{"compound": "bare (111) face of copper", "system": "reaction Mo(MeCp)(CO)2(NO) → Mo(MeCp)(CO)(NO)* + CO* (Mo(MeCp)(CO)2(NO) = dicarbonyl(methylcyclopentadienyl)(nitrosyl)molybdenum), 0.88 nm² cell", "method": "r2SCAN+rVV10", "remark": "not checked against measurements", "reaction energy to the adsorbed products, relative to the separated reactants [eV]": -1.84}
{"compound": "bare monoclinic HfO2(-111)", "system": "etch step CH3Cl(g) → CH3 (on 1 O) + Cl (on 1 Hf) (CH3Cl breaking its C-Cl bond), 1.31 nm² cell", "method": "ωB97M-V//r2SCAN+rVV10", "remark": "not checked against measurements", "binding energy of the reactant on the surface before reaction (negative if bound) [eV]": -0.81, "energy of the product relative to the separated reactants [eV]": -2.03}
{"compound": "O vacancy in amorphous In–Ga–Zn–O with a cation ratio In:Ga:Zn of 4:2:3", "system": "168-atom sample no. 2", "method": "HISS", "remark": "a learned potential made the glass; not checked against measurements", "trap depth below EC of the (+2/0) level, with the energetically preferred site taken for each charge [eV]": 0.14}
{"compound": "amorphous SiO2 with a surface OH density of 4.1 nm⁻²", "system": "Ga atom (in C2H5Ga; bonded to C, and to 2 O of the surface) of the adsorbed product of the step O-H* + O-GaEt2* → (O)2GaEt* + C2H6 (earlier: GaEt3 binds at O-H and loses Et as C2H6), coverage 0.69 per nm²", "method": "HSE06 ΔSCF on r2SCAN+rVV10 geometries", "remark": "its lab check passed, but had no case like this; one small patch, and a learned potential made the glass; the surface is metastable, as it has a lower form; its calibration, in a metal, may not carry over; the product may have lower forms", "BE(Ga 2p3/2) relative to E_vac of the surface prior to adsorption (single-line experimental calibration) [eV]": 1124.40}
{"compound": "bare Mo(110)", "system": "C atom (bonded to H and 2 C, and to Mo of the surface; C-C 1.43 to 1.45 Å, C-surface Mo 2.58 Å; one of 2 alike) of intact adsorbed benzotriazole, coverage 0.89 per nm²", "method": "r2SCAN+rVV10", "length of the C–H bond [Å]": 1.08, "vertical distance above the highest heavy atom of the adsorbate-free surface [Å]": 2.4}
{"compound": "hexagonal MoP", "space_group": "P-6m2", "system": "substrate-free layer, 3.02 nm thick, parallel to the (0001) plane, 19 atomic layers, both faces P-terminated, 300 K, current along [11-20]", "method": "DFT-r2SCAN", "remark": "not checked against measurements", "ballistic conductance per unit width at E − EF = -0.2 eV [G₀/nm]": 20.0, "ballistic conductance per unit width at E − EF = -0.1 eV [G₀/nm]": 19.6, "ballistic conductance per unit width at E − EF = +0.1 eV [G₀/nm]": 22.5, "ballistic conductance per unit width at E − EF = +0.2 eV [G₀/nm]": 22.9}
{"compound": "AlEt3 adsorbed on bare α-Al2O3(0001)", "system": "coverage 0.73 per nm², intact", "method": "HSE06-D3//r2SCAN+rVV10", "remark": "not checked against measurements; counts from the monomer, though the vapour can be largely dimers; at best metastable, as a reacted form is lower in r2SCAN+rVV10", "adsorption energy, negative when adsorption is favourable [eV]": -3.16}
{"compound": "tetragonal Ti2CN", "space_group": "I41/amd", "system": "H interstitial defect, most stable site, H next to 1 C, H taken from H2 gas", "method": "r2SCAN+rVV10 on rescaled r2SCAN geometries", "remark": "not checked against measurements", "solution energy E_sol excluding zero-point energy [eV]": 1.62, "impurity solution energy after r2SCAN zero-point correction [eV]": 1.80}